Simulation summary

[r2SCAN on HSE06 geometries] gallium nitride, interstitial Pt atom (Pt_i), charge +1, spin 1/2, about C1 symmetry, nucleus: Ga with 4 N at 1.92 to 1.98 Å and 1 Pt at 2.65 Å, 2.65 Å from the atom with the most spin (remark: the sign means little, as η is near 1): ⁶⁹Ga quadrupole coupling constant = 17.7 MHz